When GaAlVF6 [P312, no. 149] is calculated with r2SCAN+U, the electron effective mass for density of states calculations is 1.6 m_0, the effective density of states at the conduction band edge at 300 K is 4.9e+19 cm⁻³, the separation between the lowest conduction band and the next one of the same spin is 0.94 eV, the energy of the opposite-spin conduction band minimum above the CBM is 0.07 eV, the effective mass of a hole (m*h) is 31 m_0 and the density of states effective mass of holes is 15 m_0.
We ran r²SCAN on RbMoO3(IO3) [Pna2_1, no. 33] and found that its electron effective mass for density of states calculations is 5.7 m_0, its effective density of states at the conduction band edge at 300 K is 3.4e+20 cm⁻³, its CB1–CB2 separation is 0.00 eV, its effective mass of a hole (m*h) is 4.6 m_0, its density of states effective mass of holes is 5.3 m_0 and its VB effective density of states at 300 K is 3e+20 cm⁻³.
We ran r²SCAN on BiPdO3 [P2_1/m, no. 11] and found that its electron effective mass for density of states calculations is 6.0 m_0, its effective density of states at the conduction band edge at 300 K is 3.7e+20 cm⁻³, its CB1–CB2 separation is 0.35 eV, its effective mass of a hole (m*h) is 1.7 m_0, its density of states effective mass of holes is 2.7 m_0 and its VB effective density of states at 300 K is 1.1e+20 cm⁻³.
We ran r²SCAN on Na3AlP2 [Ibam, no. 72] and found that its electron effective mass for density of states calculations is 0.81 m_0, its effective density of states at the conduction band edge at 300 K is 1.8e+19 cm⁻³, its CB1–CB2 separation is 0.18 eV, its effective mass of a hole (m*h) is 1.7 m_0, its density of states effective mass of holes is 4.2 m_0 and its VB effective density of states at 300 K is 2.2e+20 cm⁻³.
We ran r2SCAN+rVV10 on CsAgPmCl5 [C2/c] and found that its electron effective mass for density of states calculations is 0.73 m_0, its effective density of states at the conduction band edge at 300 K is 1.6e+19 cm⁻³, its CB1–CB2 separation is 0.45 eV, its effective mass of a hole (m*h) is 2.6 m_0, its density of states effective mass of holes is 2.2 m_0 and its VB effective density of states at 300 K is 8.4e+19 cm⁻³.
When Sr2BiFeO6 [P2_1/c, no. 14] is calculated with r2SCAN+U, the electron effective mass for density of states calculations is 0.65 m_0, the effective density of states at the conduction band edge at 300 K is 1.3e+19 cm⁻³, the separation between the lowest conduction band and the next one of the same spin is 0.81 eV, the effective mass of a hole (m*h) is 0.83 m_0, the density of states effective mass of holes is 2.0 m_0 and the VB effective density of states at 300 K is 7.3e+19 cm⁻³.
We ran r²SCAN on Cs3Pb2F7 [I4/mmm] and found that its electron effective mass for density of states calculations is 0.95 m_0, its effective density of states at the conduction band edge at 300 K is 2.3e+19 cm⁻³, its CB1–CB2 separation is 0.00 eV, its effective mass of a hole (m*h) is 0.62 m_0, its density of states effective mass of holes is 1.3 m_0 and its VB effective density of states at 300 K is 3.5e+19 cm⁻³.
We ran r²SCAN on Na5CuO2S [P4/mmm, no. 123] and found that its electron effective mass for density of states calculations is 0.64 m_0, its effective density of states at the conduction band edge at 300 K is 1.3e+19 cm⁻³, its CB1–CB2 separation is 2.14 eV, its effective mass of a hole (m*h) is 7.5 m_0, its density of states effective mass of holes is 10 m_0 and its VB effective density of states at 300 K is 8.3e+20 cm⁻³.
When K2PmInCl6 [R3] is calculated with r2SCAN+rVV10, the electron effective mass for density of states calculations is 7.4 m_0, the effective density of states at the conduction band edge at 300 K is 5.1e+20 cm⁻³, the CB1–CB2 separation is 0.08 eV, the effective mass of a hole (m*h) is 2.0 m_0, the density of states effective mass of holes is 2.2 m_0 and the VB effective density of states at 300 K is 8.2e+19 cm⁻³.
When PbTi2O6 [C2/m, no. 12] is calculated with r²SCAN, the electron effective mass for density of states calculations is 0.77 m_0, the effective density of states at the conduction band edge at 300 K is 1.7e+19 cm⁻³, the CB1–CB2 separation is 2.27 eV, the effective mass of a hole (m*h) is 1.8 m_0, the density of states effective mass of holes is 6.6 m_0 and the VB effective density of states at 300 K is 4.2e+20 cm⁻³.
When cubic ZrP2O7 [Pa-3, no. 205] is calculated with r²SCAN, the electron effective mass for density of states calculations is 2.5 m_0, the effective density of states at the conduction band edge at 300 K is 1e+20 cm⁻³, the CB1–CB2 separation is 0.00 eV, the effective mass of a hole (m*h) is 9.4 m_0, the density of states effective mass of holes is 21 m_0 and the VB effective density of states at 300 K is 2.3e+21 cm⁻³.
We ran r²SCAN on Na2Si2O5 [P2_1/c, no. 14] and found that its electron effective mass for density of states calculations is 0.50 m_0, its effective density of states at the conduction band edge at 300 K is 8.9e+18 cm⁻³, its CB1–CB2 separation is 1.03 eV, its effective mass of a hole (m*h) is 11 m_0, its density of states effective mass of holes is 21 m_0 and its VB effective density of states at 300 K is 2.3e+21 cm⁻³.